DFT results

solid Nb(C5H15N2Si)(NtBu)(NMe2)2 (C5H15N2Si has SMILES CN(C)[N-][Si](C)(C)C), molecular crystal, space group P21/c, 8 formula units per primitive cell, hypothetical packing copied from the Ta analogue | rev-vdW-DF2 | average Nb–N bond length 2.053 angstrom | shortest intermolecular carbon–hydrogen contact distance 2.66 angstrom | shortest intermolecular H···H distance 2.16 angstrom | shortest intermolecular C···C distance 3.48 angstrom | shortest intermolecular niobium–carbon contact distance 4.25 angstrom